formula, symmetry, system, theory, remark, result
Anh-B (Mg₁₄Si₅O₂₄), -, biaxially strained by +1% in the (001) plane, r²SCAN, -, energy relative to the unstrained structure 2.093 meV/atom; mean in-plane stress (negative in compression) 3.392 GPa
YRhH₆ (yttrium rhodium hydride), "R3̄m, no. 166", "-3% strain along the [0001] axis, no transverse cell relaxation", r²SCAN, -, energy relative to the unstrained structure 3.531 meV/atom; stress along the uniaxial loading direction (positive for tension) -4.271 GPa
CoNi₃Se₄ (cobalt nickel selenide), "P4̄3m, no. 215", biaxially strained by -1% in the (110) plane, MACE-MPA-0 (machine-learned potential), -, energy relative to the unstrained structure 0.856 meV/atom; mean in-plane stress (negative in compression) -0.751 GPa
TaPd7, I4/mmm, -1.5% biaxial strain in the (110) plane, EAM (force field), -, energy relative to the unstrained structure 4.939 meV/atom; mean in-plane stress (negative in compression) -3.509 GPa
Pt-Pb compound Pt₇Pb, "Fm3̄m, no. 225", biaxially strained by +2% in the (110) plane, GFN1-xTB (tight binding), -, energy relative to the unstrained structure 4.523 meV/atom; mean in-plane stress (negative in compression) 2.580 GPa
Ta₃Nb₂VAs₃P₃, "C2, no. 5", +3% [001] uniaxial strain, PBEsol, -, energy relative to the unstrained structure 13.53 meV/atom; stress along the uniaxial loading direction (positive for tension) 8.842 GPa
Rb3ReO4, Imm2, +2.4% uniaxial strain along [001], MACE-MPA-0+D3(BJ) (machine-learned potential), doubtful: it relaxed to a cell whose proportions differ from the given one's by over 8%, energy relative to the unstrained structure 1.202 meV/atom; stress along the uniaxial loading direction (positive for tension) 0.704 GPa
BaCuO2, Cmmm, +1.6% uniaxial strain along [010], HSE12s, -, energy relative to the unstrained structure 2.878 meV/atom; stress along the uniaxial loading direction (positive for tension) 3.804 GPa
BiS₂ (bismuth sulfide), "C2/m, no. 12", -0.8% [001] uniaxial strain, r²SCAN+D3(BJ), -, energy relative to the unstrained structure 0.262 meV/atom; stress along the uniaxial loading direction (positive for tension) -0.367 GPa
CuInTe₂ (copper indium telluride), "Pmn2₁, no. 31", biaxially strained by -1.5% in the (001) plane, PET-OMAD-S (machine-learned potential), -, energy relative to the unstrained structure 2.186 meV/atom; mean in-plane stress (negative in compression) -0.778 GPa
Co-Pt-Ni compound Co₄PtNi₃, "C2/m, no. 12", biaxially strained by -1.5% in the (100) plane, EAM (force field), -, energy relative to the unstrained structure 5.924 meV/atom; mean in-plane stress (negative in compression) -5.809 GPa
C₅H₅NTe₃, "P1̄, no. 2", biaxially strained by +2.4% in the (001) plane, rVV10, -, energy relative to the unstrained structure 0.809 meV/atom; mean in-plane stress (negative in compression) 0.205 GPa
Li14P2N6O3, P-3, -1.2% biaxial strain in the (0001) plane, PBEsol, -, energy relative to the unstrained structure 1.930 meV/atom; mean in-plane stress (negative in compression) -2.520 GPa
MgCd₂Hg₂Te₅ (magnesium cadmium mercury telluride), "I4̄m2, no. 119", -2% [001] uniaxial strain, PBEsol, -, energy relative to the unstrained structure 0.916 meV/atom; stress along the uniaxial loading direction (positive for tension) -0.410 GPa
C₈H₁₀, "Pbca, no. 61", biaxially strained by -1.5% in the (100) plane, r²SCAN+D3(BJ), -, energy relative to the unstrained structure 0.166 meV/atom; mean in-plane stress (negative in compression) -0.183 GPa
Co-Cu-Al compound Co₄CuAl₅, "R3̄m, no. 166", biaxially strained by +2% in the (0001) plane, CHGNet 0.3.0 (machine-learned potential), -, energy relative to the unstrained structure 7.542 meV/atom; mean in-plane stress (negative in compression) 4.832 GPa
WInO4, Cmmm, -1% uniaxial strain along [010], MACE-MPA-0 (machine-learned potential), doubtful: it relaxed to a cell whose proportions differ from the given one's by over 8%, energy relative to the unstrained structure 0.914 meV/atom; stress along the uniaxial loading direction (positive for tension) -2.335 GPa
Nb2MoIr3Co6, Pmmm, "+2.4% biaxial strain in the (001) plane, other dimensions held", PET-OMat-S (machine-learned potential), -, energy relative to the unstrained structure 23.83 meV/atom; mean in-plane stress (negative in compression) 11.63 GPa
Ge₂SnSiO₈, "Pmmm, no. 47", +2% [001] uniaxial strain, rigid-ion Morse (force field), -, energy relative to the unstrained structure 5.477 meV/atom; stress along the uniaxial loading direction (positive for tension) 8.781 GPa
AlGa3O6, R3, "+3% biaxial strain in the (0001) plane, other dimensions held", GFN1-xTB (tight binding), -, energy relative to the unstrained structure 19.38 meV/atom; mean in-plane stress (negative in compression) 9.353 GPa
Ga₈Se₅S₃, "P3m1, no. 156", "(0001) biaxial strain, ε_∥ = +2%, ε_⊥ = 0", PBEsol+D3(BJ), -, energy relative to the unstrained structure 6.738 meV/atom; mean in-plane stress (negative in compression) 2.534 GPa
ZnSiO3, R32, "-1.5% biaxial strain in the (0001) plane, other dimensions held", PBEsol, -, energy relative to the unstrained structure 7.971 meV/atom; mean in-plane stress (negative in compression) -9.427 GPa
Mg₂ZnHgSe₄ (magnesium zinc mercury selenide), "Cm, no. 8", -1% [100] uniaxial strain, MACE-MPA-0 (machine-learned potential), -, energy relative to the unstrained structure 0.530 meV/atom; stress along the uniaxial loading direction (positive for tension) -0.624 GPa
Ag₂CdSnTeS₂Se, "Cm, no. 8", +1.2% [010] uniaxial strain, PBEsol, -, energy relative to the unstrained structure 0.442 meV/atom; stress along the uniaxial loading direction (positive for tension) 0.475 GPa